| formula | space group | theory | result |
|---|---|---|---|
| Cd3In2Se6 | R3 | r2SCAN+rVV10 | average Bader volume per Cd atom 21.8 Å³; average Bader volume per In atom 21.3 Å³; average Bader volume per Se atom 34.8 Å³ |
| tetragonal CeCd(PO₄)₂ | I-4m2, tetragonal | r2SCAN+SOC | energy separation of the spin-split valence bands 0.00 meV; conduction-band spin splitting 33 meV |
| K2Li2PaTe4 | C2/m | HSE | calculated bandgap 2.12 eV |
| monoclinic Cs₃VO(CO₃)(O₂)₂ | Cm, monoclinic | r2SCAN shifted to the HSE06 gap | n(0) 1.69; high-frequency dielectric constant 2.85; n at 589 nm 1.72; long-wavelength birefringence 0.029; double refraction for 589 nm light 0.033; constringence 37 |